[hybrid DFT (HSE06)] orthorhombic La2PdO2S2 in Immm: E_form = -2.5 eV per atom
[r²SCAN+rVV10] cubic KNbCl6 in F-43m: E_form = -1.8 eV per atom
[DFT (r2SCAN)] triclinic Fe4GeN5 in P1: E_form = -0.1 eV per atom
[DFT (r2SCAN)] Np2Ir3Pb in P63/mmc: E_form = -0.5 eV per atom